According to ωB97M-V//PBE0-D3(BJ), the gas-phase reaction SiH3(NiPr2) → SiH2 + HNiPr2 (remark: not checked against measurements) has a one-step activation enthalpy at 298 K of 273.6 kJ mol⁻¹, a ΔG‡ (298 K, 1 bar), one step of 276 kJ mol⁻¹, a ΔG‡ (500 K, 1 bar), one step of 276 kJ mol⁻¹ and a ΔG‡ (700 K, 1 bar), one step of 277 kJ mol⁻¹. At the rev-vdW-DF2 level, the reaction Ir(EtCp)(chd)* + H* → Ir(chd)* + EtCpH* on Ir(111) (EtCpH: 1-ethylcyclopentadiene, chd: 1,3-cyclohexadiene) (remark: this method missed its lab check; the path may rise further; only an estimate, as no saddle converged) shows an activation energy relative to the separately adsorbed reactants of 1.37 eV. According to PBE0-D3(BJ)/SMD//B3LYP-D4, the aqueous cleavage of the Ti-N bond of Ti(OH)3-NHTi(OH)3 (a cluster model of the oxidised surface of a nitride of Ti) by HF2⁻ with NH4⁺ (via initial addition of the incoming ligand to the metal, 1 M etchant as a preformed complex, 3 added explicit waters) (remark: this method missed its lab check; includes the metal's uptake of water; the metal may hold too few waters; forms with a further bridge, which can be much lower, were left out) has a ΔG of the reactant complex vs. separated reactants (25 °C) of -10.4 kJ mol⁻¹, a Gibbs free energy of the first transition state (Ti-F bond formation and H transfer) relative to the separated reactants at 25 °C of 19.8 kJ mol⁻¹, a free energy of intermediate 1 (bond not yet cleaved, new ligand other than water bound to the metal) at 25 °C with respect to the separated reactants of -53.1 kJ mol⁻¹, a Gibbs energy at 25 °C of the second transition state, where the titanium–fluorine bond forms, referenced to infinitely separated reactants of -30.0 kJ mol⁻¹, a ΔG of the second intermediate vs. separated reactants (bond intact, new ligand other than H2O on the metal, 25 °C) of -69.0 kJ mol⁻¹ and a free energy at 25 °C of the third activated complex (cleavage of the Ti-N bond) with the separated reactants taken as zero of -48.1 kJ mol⁻¹. According to DFT-PBEsol, Mn substituting for Al at the metastable form of the coincidence interface of RuAl(110) with O-terminated α-quartz SiO2(0001) (1 solute per 1.26 nm², 10:6 surface unit cell match, twist angle 0°, SiO2 strain 1.1% and -1%) (remark: not checked against measurements; an idealized interface, with no sites tried inside the SiO2; the partner has distorted; the clean interface may be only metastable; the interface was relaxed in a higher electronic state) has a solute binding energy at the most stable site relative to a substitutional site in bulk RuAl, negative if bound of 0.25 eV. According to transition-state theory on r2SCAN+rVV10, the reaction Ru(dmbd)(CO)3 → Ru(dmbd)(CO)2* + CO* (Ru(dmbd)(CO)3 = tricarbonyl(2,3-dimethylbutadiene)ruthenium) at a full inhibitor layer of ethanol (bound by EtOH → C2H5O* + ½ H2; 6.7 per nm²), less one molecule per cell, on bare TiN(100) (1.78 nm² cell, gas at 10 Pa) (remark: not checked against measurements; its electronic state is in doubt; with estimated vibrations) has an Arrhenius activation energy Ea with the adsorbed state as initial state, T = 250 °C of 1.72 eV, a log10 of the frequency factor for reaction of the adsorbed molecule in s⁻¹ at 250 °C of 11.8, a log10 of the rate constant from the adsorbed state in s⁻¹ at 250 °C of -4.8 and a log10 of the site-normalised forward rate (s⁻¹) at 250 °C, reverse step neglected of -14.1. At the RPBE on r2SCAN geometries level, Si on Ru's site at the antiphase boundary on (112) in RuAl in Pm-3m (with a shift of 1/2[11-1], after sliding sideways from the ideal structure) (remark: not checked against measurements; may be too low, as whole planes slid) shows a ΔE_seg (site adjacent to the fault plane, nearest position, negative = segregation favored) of -1.129 eV. According to r2SCAN+rVV10, wurtzite AlN with Sc on 33.3% of the cation sites ((0001) film at -1% biaxial strain, one quasi-random Al32Sc16N48 cell) (remark: not checked against measurements) has a stiffened longitudinal acoustic velocity along c of 9.04 km/s. According to DFT-r2SCAN, Sn at the Cu(111)/bcc Ta(110) coincidence interface (1 solute per 0.78 nm², 14:10 surface unit cell match, twist angle 10.2°, Ta strain 3.1% and -2.7%) (remark: this method missed its lab check; an idealized interface, with no sites tried inside the Ta; the conductor would break within itself first) has a Rice-Wang embrittlement energy per solute atom, signed negative for embrittlers and positive for cohesion enhancers, solute ending up on the Ta fracture surface of -0.79 eV and a change in work of separation per unit area (solute on the Ta fracture surface) of -0.16 J m-2. At the HSE06-D3(BJ)//r2SCAN+rVV10 level, the reaction O-H* + MoCl5 → O-MoCl4* + HCl at a full inhibitor layer of trichloro(propyl)silane (bound by Si(nPr)Cl3 + H* → SiC3H7Cl2* + HCl; 2.7 per nm²) on amorphous Al2O3 with 7.2 OH per nm² (1.11 nm² cell) (remark: not checked against measurements; one patch of a glass that a learned potential made; the slab has a lower form) shows an apparent barrier (transition state vs. separated reactants) of 0.37 eV, a barrier height measured from the adsorbed state of 1.42 eV, a ΔE‡ shift of the TS level by the inhibitor (inhibited − uninhibited, best site on each) of 1.82 eV, a reaction energy from the separated reactants to the adsorbed products of -0.23 eV and a net reaction energy with reactants and products at infinite separation of -0.64 eV. At the DFT-HSE06 level, V_O defect in the interface region of a-Al2O3 on a-InGa3Zn2O8 (4.2 Å from interface 1 in a-Al2O3, coordinated by 4 Al) (remark: one site in one model; this method missed its lab check) shows a one third of the trace of the 27Al hyperfine tensor A, atom with the most spin, charge state +1 of 452.4 MHz. According to DFT-PBEsol, wurtzite GaN containing 8.33 at.% antimony relative to total cations (zero external stress, random alloy modelled by one Ga44Sb4N48 SQS) (remark: not checked against measurements; the gap is narrow, which makes responses unsure) has a static dielectric tensor component ε11 = ε22 at constant strain (3 ∥ c) of 13.71 and a static dielectric constant along c at fixed strain of 15.24. At the HSE06 ΔSCF on r2SCAN geometries level, an O atom (of a hydroxyl; neighbours Zn at 2.03 Å (which has 4 O), In at 2.14 Å (6 O), In at 2.44 Å (6 O); H at 0.973 Å; 0.97 Å from the defect) at interstitial H (charge +1; as a hydroxyl; nearest metals Zn at 2.4 Å, In at 2.6 Å, In at 2.6 Å, Ga at 2.9 Å and Ga at 3.0 Å) in amorphous oxide with a metal composition of In:Ga:Zn = 1:2:1 (remark: a learned potential made the glass; without the cell's charged background, about 0.2 eV higher per unit of positive charge) shows a XPS chemical shift ΔEb of the O 1s level relative to its mean in the defect-free film of 1.00 eV.